Simulation summary

Q: What does PBEsol give for Ca6S5Te (C2/m)?
A: The bulk modulus B_0 is 56 GPa.

Q: What does MACE-MPA-0 (machine-learned potential) give for HfMnCu3Zn (R3m) (remark: not the ground state)?
A: The bulk modulus B_0 is 127 GPa.

Q: What does PET-MAD-S 1.6 (machine-learned potential) give for MgTlInZnF6 (F-43m)?
A: The bulk modulus B_0 is 80 GPa.

Q: What does rVV10 give for N2Se3O2 (C2/c)?
A: The bulk modulus B_0 is 21 GPa.